Computed values

Crystal & Case & Method & Remark & Electric quadrupole coupling constant C_Q of the O-17 nucleus [MHz] \\
\hline
amorphous In-Zn oxide (In:Zn = 1:3) & O atom (bonded to 2 In and 2 Zn at 1.99 to 2.21 Å), defect-free, quenched sample 6 & HSE06 on r²SCAN geometries & such values missed their lab check; a learned potential made the glass & 3.69 \\
In-Ga-O in the amorphous phase (In:Ga at. ratio 2:1) & O atom (bonded to 3 In; 2.62 Å from the defect) at an O vacancy with one H 4.3 Å away (charge -1; as H on metal; the missing O was bonded to 2 In and 1 Ga; the metals nearest to the vacant site are In at 1.8 Å, In at 2.0 Å, In at 2.2 Å, In at 2.3 Å and In at 3.8 Å) & LAK on r²SCAN geometries & such values missed their lab check; a learned potential made the glass; it may ionize in a larger cell; metals trap two of the electrons, and in HSE06 such forms are almost never as stable as charge +1 & 4.17 \\